Simulation summary

AlN(10-10), with one NH2 on each top Al and one H on each top N, Si atom (in ClH2Si; bonded to 2 H and Cl, and to 2 N of the surface) of the adsorbed product of the step N-H* + SiH2Cl2 → N-SiH2Cl* + HCl, coverage 1.08 per nm² by r2SCAN on r2SCAN+rVV10 geometries (remark: the product may have lower forms) -> Bader charge of Si (ground state) 2.82 e, Bader charge of Si (with the core hole, counting its charge) 2.24 e, adsorbate's gain of Bader electrons with the core hole (which overstates the charge transfer) 0.54